[CCSD(T)//PBE0-D3(BJ)] gas-phase reaction Ga(OEt)3 + H2O → Ga(OH)(OEt)2 + EtOH (remark: not checked against measurements): reaction enthalpy at 298 K = 3.0 kJ/mol
[r²SCAN-D4//PBE0-D3(BJ)] gas-phase reaction Al(N(CH3)2)2(EtCp) → AlH(N(CH3)2)(EtCp) + CH3NCH2 (remark: the same calculation in ωB97M-V missed its lab check on main-group barriers): activation enthalpy at 298 K (one step) = 161.2 kJ/mol
[RPBE] Si_ad on Ni/Si-terminated NiSi(010) (MnP prototype), bulk-truncated surface (remark: not checked against measurements; its lowest form is Si on Ni's site plus Ni adatom; this ideal face wouldn't be stable in equilibrium): effective formation energy (against the bulk, stoichiometric crystal at 300 °C) = -0.13 eV
[transition-state theory on rev-vdW-DF2//r²SCAN+rVV10] a-SiO2 (4.1 OH/nm²), bis(ethylbenzene)molybdenum adsorbed on a full inhibitor layer of (dimethylamino)trimethylsilane (bound by SiMe3(NMe2) + H* → SiC3H9* + C2H7N; 2.8 per nm²), less one molecule per cell,, 1.45 nm² surface unit cell, gas-phase pressure of 10 Pa (remark: not checked against measurements; one patch of a glass that a learned potential made; the slab has a lower form; with estimated vibrations): log10 of the equilibrium fractional coverage by the intact molecule, ignoring reactions (250 °C) = -8.0
[r²SCAN+rVV10] a free-standing (011) film of 8 cation layers cut from polar orthorhombic (Pca21) ZrO2, polar axis c, with 4 H2O taken up on each face per 38 Å² cell (remark: not checked against measurements): mean Bader charge of H2O bound to no cations (at the polarization's negative face) = -0.01 e, mean bond length of H2O bound to 1 cation (at the polarization's negative face) = 2.29 Å, mean Bader charge of H2O bound to 1 cation (at the polarization's negative face) = 0.01 e
[B3LYP-D4/C-PCM] aqueous cleavage of the Si-O bond of Si(OH)2-O in the ring Si(OH)2O(SiH2O)3 (a cluster model of SiO2) by water, associative mechanism, in pure water, 3 extra water molecules treated explicitly (remark: this method missed its lab check): Gibbs energy rise at 25 °C (between the two points that set ωB97M-V's barrier) = 89.1 kJ/mol
[rev-vdW-DF2] the reaction B2* → 2 B* on Al-terminated Al3Ta(110) (remark: this method missed its lab check): activation barrier from the adsorbed reactant = 2.14 eV
[ωB97M-V//ωB97X-D3(BJ)] the gas-phase dissociation CHCl2Br⁺ → CCl2Br + H⁺ (remark: not checked against measurements): dissociation energy at 0 K = 6.89 eV
[ωB97X-D3(BJ)] association complex formed by MoCl4 and SiH(CH3)3 in the gas phase before they exchange ligands to yield MoHCl3 and SiCl(CH3)3, triplet spin state: Si-Cl distance (bond that the reaction forms) = 3.55 Å, Si-Cl Mayer bond order (bond that the reaction forms) = 0.02
[PBEsol ΔSCF on r²SCAN geometries] gallium nitride, Ga on the N site (Ga_N), charge +4, atom: Ga with 4 N at 2.12 to 2.70 Å and 3 Ga at 2.43 to 2.52 Å, part of the defect (remark: such values missed their lab check, which had only other elements): core-level Ga 2p binding-energy shift (relative to the perfect crystal) = 2.84 eV
[r²SCAN on r²SCAN+rVV10 geometries] (110) surface of molybdenum with a 2×1 superstructure of oxygen in threefold hollows at half-monolayer coverage, surface Mo atom (bonded to 2 O and 10 Mo, and to N of the adsorbate; 1.0 Å below the adsorbate-free surface's top heavy atom) beside intact adsorbed HfCp(NMe2)3, areal coverage of 0.89 per square nanometer (remark: at best metastable, as a reacted form is lower): Bader charge of Mo (ground state) = 0.69 e, Bader charge of Mo (with the core hole, counting its charge) = 0.23 e
[TASK on r²SCAN geometries] SiGe (space group F-43m) doped with 8.7×10²⁰ cm⁻³ Bi occupying 3.7% of the Si sublattice, neutral dopants arranged periodically in an ordered alloy, fixed undoped r2SCAN cell, without spin-orbit interaction (remark: not checked against measurements; the Fermi level is uncertain): Fermi level above the conduction band edge = 0.279 eV
[hybrid DFT (HSE06)] polar orthorhombic (Pca21) HfO2 with Al on 6.25% of the cation sites, Ce on 3.12% of the cation sites and compensating vacancies on 1.56% of the O sites, stress-free, one quasi-random Hf29Al2CeO63 cell, single domain, axis 1 the long one and 3 along the polarization as counted from fluorite (remark: not checked against measurements): elastic constant C11 = 326 GPa, elastic constant C22 = 401 GPa, elastic constant C33 = 392 GPa, elastic constant C23 = 132 GPa, elastic constant C13 = 97 GPa, elastic constant C12 = 132 GPa
[hybrid DFT (HSE06)] bixbyite In2O3 (Ia-3), Pt on In's site, S6-symmetric In site, charge +1: distance from Pt to O (the 6 nearest O) = 2.03 Å, stretching force constant between Pt and O (the 6 nearest O) = 10.1 eV/Å²
[hybrid DFT (HSE06)] stack of amorphous SiO2 between W(110) electrodes with 1.8 extra O atoms/nm², at interface 2 (remark: one small model of the interface; this method failed its lab check): electron barrier from the Fermi level to the oxide's CBM = 2.91 eV
[transition-state theory with Eckart tunneling on r²SCAN-D4//ωB97X-D3(BJ)] gas-phase silylation reaction TaF5 + SiH4 → Ta(SiH3)F4 + HF (remark: not checked against measurements): log10 of the rate constant in cm³ molecule⁻¹ s⁻¹ (100 °C, high-pressure limit) = -37.5, log10 of the rate constant in cm³ molecule⁻¹ s⁻¹ (200 °C, high-pressure limit) = -32.1, log10 of the rate constant in cm³ molecule⁻¹ s⁻¹ (300 °C, high-pressure limit) = -28.5, log10 of the rate constant in cm³ molecule⁻¹ s⁻¹ (400 °C, high-pressure limit) = -26.0
[scalar-relativistic MP2] isolated system of one neutral chlorine atom and one neutral yttrium atom, lowest potential curve found, separated-atom asymptote set to zero (remark: not checked against measurements): interaction energy (1.4 Å apart) = 23.54 eV, interaction energy (1.5 Å apart) = 14.14 eV, interaction energy (1.6 Å apart) = 7.576 eV, interaction energy (1.8 Å apart) = -0.210 eV, interaction energy (2 Å apart) = -3.819 eV, interaction energy (2.2 Å apart) = -5.230 eV
[ωB97M-V//ωB97X-D3(BJ)] dissociative electron ionisation of an isolated AlH(OH)2 molecule into Al(OH)2⁺, atomic hydrogen and 2 outgoing electrons (remark: not checked against measurements; a structure keeps a stray imaginary mode): thermochemical threshold energy at 0 K = 10.87 eV
[scalar-relativistic r²SCAN] isolated system of one neutral cobalt atom and one neutral palladium atom, head-on impact, CM-frame energies, lowest electronic state obtained (remark: not checked against measurements): distance of closest approach (at 1000 eV) = 0.605 Å, distance of closest approach (at 3000 eV) = 0.431 Å
[ωB97M-V//ωB97X-D3(BJ)] gas-phase dissociative ionization e⁻ + Si(SiMe3)Cl3 → Si(SiMe3)Cl2⁺ + Cl + 2 e⁻ (remark: not checked against measurements): thermochemical threshold energy at 0 K = 11.29 eV
[optB88-vdW//rev-vdW-DF2] Sc/Si-terminated ScSi(010) surface with a layer of adsorbed CH3 (lattice parameters c < a < b), surface cell area 1.16 nm² (remark: not checked against measurements): mean adsorption energy per adsorbate (negative if bound) (0.9 per nm²) = -2.34 eV, mean adsorption energy per adsorbate (negative if bound) (3.4 per nm²) = -2.37 eV, mean adsorption energy per adsorbate (negative if bound) (5.2 per nm²) = -2.20 eV, mean adsorption energy per adsorbate (negative if bound) (6.9 per nm²) = -2.10 eV, mean adsorption energy per adsorbate (negative if bound) (8.6 per nm²) = -1.90 eV, mean adsorption energy per adsorbate (negative if bound) (13.8 per nm²) = -1.18 eV
[DFT (r2SCAN)] NiAl (Pm-3m), Rh migration by the vacancy mechanism, on Al's site, paired with a vacancy of Al, rich limits set by the pure elements or spontaneous vacancies, ignoring other compounds (remark: this method missed its lab check; a lower, disordered structure isn't counted; an upper bound; diffusion in real samples may be far faster): activation energy of diffusion with equilibrium vacancies (Ni-rich) = 2.98 eV, activation energy of diffusion with equilibrium vacancies (Al-rich) = 4.04 eV
[r²SCAN+rVV10] SiMe2(NMe2)2 adsorbed on β-Si3N4(0001) with 6.0 F and 6.0 NH per nm², coverage 0.67 per nm², intact (remark: not checked against measurements): adsorption energy (negative if bound) = -0.53 eV
[r²SCAN+rVV10] tetragonal BaTiO3(001) film (space group P4mm) between two short-circuited SrO-terminated SrRuO3(001) electrodes, 17 cation planes thick, ending in TiO2, cubic perovskite SrRuO3 strained to fit the film, abrupt single-domain model, with Hf in place of all the outermost cations at its top interface (remark: not checked against measurements; such voltages were far off in lab checks, mostly with the wrong sign): built-in voltage (top electron barrier minus bottom, at zero displacement field) = -0.03 V
[ωB97M-V/SMD//B3LYP-D4] fourth transition state in the aqueous cleavage of the Y-O bond of YCl2(H2O)-OY(OH)2(H2O) (a cluster model of Y2O3) by HF2⁻, 3 further explicit waters, etchant at 1 mol/L, a path on which the metal first binds the new group; at this point: Y-O breaks: Y-O Wiberg bond order (bond to the leaving group) = 0.06, intrinsic atomic orbital charge on the central Y = 1.30 e, intrinsic atomic orbital charge on the leaving O = -0.70 e
[rev-vdW-DF2] W(C2H4)F5/W(110) adsorption system (remark: a bond is so stretched that an adsorbate may be little more than its pieces): net Bader charge on the adsorbate = -1.92 e, work function change on adsorption (one adsorbate per 1.14 nm²) = 0.48 eV, highest harmonic wavenumber of the adsorbate = 2944 cm-1
[r²SCAN on r²SCAN+rVV10 geometries] clean surface of InGaZnO4 in the amorphous phase, surface O atom (bonded to Ga, and to C of the adsorbate; 0.1 Å above the adsorbate-free surface's top heavy atom) beside intact adsorbed hexafluorobutadiene, areal coverage of 0.86 per square nanometer (remark: one small patch, and a learned potential made the glass; a bond of the surface opens): Bader charge of O (ground state) = -1.23 e, Bader charge of O (with the core hole, counting its charge) = -0.69 e
[rev-vdW-DF2//r²SCAN+rVV10] H-covered Si(001)-2×1, with one C atom in the nearest like top site that isn't bonded to the site, reaction H* + H* → H2(g) (recombinative desorption) at the two atoms of one dimer (Si-H and Si-H), 2.36 nm² surface cell (remark: not checked against measurements): reaction energy (to the separated products) = 1.94 eV, reaction energy (to the adsorbed products, before desorption) = 1.90 eV, desorption energy of the gaseous product = 0.04 eV
[ωB97M-V/C-PCM//B3LYP-D4 with no outer waters] the aqueous equilibrium [VF5(H2O)]²⁻ + F⁻ ⇌ [VF6]³⁻ + H2O (remark: the same calculation in ωB97M-V/SMD missed its lab check): log10 of the binding constant at 25 °C = 5.2
[r²SCAN+rVV10] COS adsorbed on Ru(0001), with a quarter layer of O in hcp hollows (2×2), coverage 0.99 per nm², intact (remark: not checked against measurements; partly dissociated, with a bond stretched by over 18%; at best metastable, as a reacted form is lower in r2SCAN+rVV10): adsorption energy (negative if bound) = -1.88 eV
[DFT (r2SCAN)] magnesium oxide, Cd dopant on a Mg site (Cd_Mg), lowest-energy configuration for each charge state (remark: not checked against measurements): relaxation volume (charge 0) = 9.0 Å³, slope of the formation energy with tensile biaxial strain in the (001) plane (charge 0) = -130 meV/%, slope of the formation energy with tensile strain under uniaxial stress along [110] (charge 0) = -62 meV/%
[optB88-vdW//rev-vdW-DF2] the reaction RhO(cod)* → RhO* + cod* on Rh(211), cod: 1,5-cyclooctadiene (remark: the same calculation in rev-vdW-DF2 missed its lab check): activation barrier from the adsorbed reactant = 0.61 eV